Simulation summary

When CaSn2O5 in C2/c, No. 15 is calculated with r2SCAN, the reciprocal of the direction-averaged inverse hole effective mass is 2.235 m_e.